Calculated properties

LAK on r2SCAN geometries run on a-In–Ga–Zn–O with cation ratio In:Ga:Zn = 2:1:1, O atom (bonded to 2 In and 2 Ga at 1.99 to 2.21 Å), defect-free, quenched sample 4 (remark: such values missed their lab check; a learned potential made the glass) finished: electric quadrupole coupling constant C_Q of the O-17 nucleus = -1.36 MHz